Calculated properties

At the r2SCAN+rVV10 level, Hg2ZnS2Se [#5] shows an average Zn-site bond length (4 nearest neighbors) of 2.377 Å.
According to r2SCAN meta-GGA, Zn5Mg2S5Se2 [#8] has an average Zn-site bond length (4 nearest neighbors) of 2.383 Å.
According to HSE06 hybrid DFT, Zn2HgSe2Te [Cm] has an average Zn-site bond length (4 nearest neighbors) of 2.545 Å.
At the r2SCAN meta-GGA level, the zinc cadmium tin oxide ZnCdSn4O6 [#6] shows an average Zn-site bond length (4 nearest neighbors) of 2.007 Å.
At the r2SCAN meta-GGA level, Zn3Cd3S2Te4 [#6] shows an average Zn-site bond length (4 nearest neighbors) of 2.568 Å.
At the DFT (PBEsol) level, Zn4S3Te [Pm] shows an average Zn-site bond length (4 nearest neighbors) of 2.403 Å.
At the HSE06 hybrid DFT level, Cd5ZnSe3Te3 [#6] shows an average Zn-site bond length (4 nearest neighbors) of 2.602 Å.
According to r2SCAN meta-GGA, the cesium calcium zinc sulfide Cs2CaZn2S4 [#12] has an average Zn-site bond length (4 nearest neighbors) of 2.389 Å.
At the DFT (PBEsol) level, Mg3CdZnSeTe4 [Cm] shows an average Zn-site bond length (4 nearest neighbors) of 2.594 Å.
According to DFT (PBEsol), the cadmium zinc sulfide Cd2ZnS3 [#9] has an average Zn-site bond length (4 nearest neighbors) of 2.332 Å.